{"formula": "tetragonal silver gallium telluride", "sg": "I-42d", "xc": "r2SCAN+rVV10", "net moment [μB/atom]": 0.00}
{"formula": "rhombohedral ScIn2Se4", "sg": "R-3m", "xc": "rev-vdW-DF2", "net moment [μB/atom]": 0.00}
{"formula": "cubic ReMn3Co8Ge4", "sg": "Pm-3m", "xc": "r²SCAN", "net moment [μB/atom]": 1.25}
{"formula": "trigonal Ti2SnO6", "sg": "P-31m", "xc": "r²SCAN", "net moment [μB/atom]": 0.00}
{"formula": "tetragonal TaVO4", "sg": "I-4m2", "xc": "HSE", "net moment [μB/atom]": 0.00}
{"formula": "Be2InSi2N5", "sg": "C2", "xc": "r²SCAN", "net moment [μB/atom]": 0.00}
{"formula": "tetragonal Nd2CoNiSi2", "sg": "P-4m2", "xc": "r2SCAN+rVV10", "remark": "4f moments left out", "net moment [μB/atom]": 0.26}
{"formula": "NaLiNb2Te4", "sg": "Pnnm", "xc": "r2SCAN+rVV10", "net moment [μB/atom]": 0.00}
{"formula": "trigonal Sr3AlZrTaO9", "sg": "P3m1", "xc": "r²SCAN", "net moment [μB/atom]": 0.00}
{"formula": "tetragonal LiNi2H3", "sg": "I4/mmm", "xc": "r²SCAN", "remark": "the magnetic order is undecided", "net moment [μB/atom]": 0.00}
{"formula": "triclinic Sr5CaIr4O18", "sg": "P1", "xc": "r²SCAN", "net moment [μB/atom]": 0.00}
{"formula": "monoclinic Ag2Ge13O24", "sg": "P21/c", "xc": "GGA-PBEsol", "net moment [μB/atom]": 0.00}